Simulation summary

bare monoclinic ZrO2(-111), N atom (bonded to 2 C and Si) of intact adsorbed SiH3(NiPr2), coverage 0.75 per nm²; HSE06 ΔSCF on r²SCAN+rVV10 geometries (remark: its lab check passed, but had no case like this); core-level N 1s binding energy (from the vacuum level of the adsorbate-free surface, calibrated to one measured line) 402.99 eV